| crystal | system | theory | remark | transition level above valence band of amorphous Al2O3 (0/-1) [eV] |
|---|---|---|---|---|
| O_i point defect near the interface of a-Al2O3 on a-SiO2 | in a-Al2O3, 3.4 Å from interface 1, nearest neighbours 1 O + 1 Si (q = +1) and 2 Si (q = -2) | r²SCAN | one site in one model; a metastable level in HSE06; the defect moves or rebonds away from this site; its depth differs with its charge; the same calculation in HSE06 missed its lab check | 1.78 |